DFT results

r²SCAN gives MgGaAs (C2) an electron effective mass along b of 0.18 m_0, an electron effective mass at 2° from c* of 0.37 m_0 and an electron mass 2° off the a-axis of 0.84 m_0.
r²SCAN+rVV10 predicts that Cs2RbSn2Br7 (I4/mmm) has an in-plane (ab) electron effective mass of 0.17 m_0 and an electron effective mass me* along the c direction of 8.7 m_0.
r²SCAN+U predicts that Li6Co2O7 (P-1) has an electron effective mass at 6° from the normal to the ac plane of 1.3 m_0, an effective mass of conduction electrons along a direction inclined 20° to the reciprocal lattice vector a* of 7.2 m_0 and a conduction-band effective mass at 11° from the c axis of 18 m_0.
r²SCAN gives KFeHfS3 (P21/m) an electron effective mass along b of 0.36 m_0, an effective mass of conduction electrons along a direction inclined 17° to the reciprocal lattice vector a* of 1.4 m_0 and a conduction-band effective mass at 17° from the c axis of 2.6 m_0.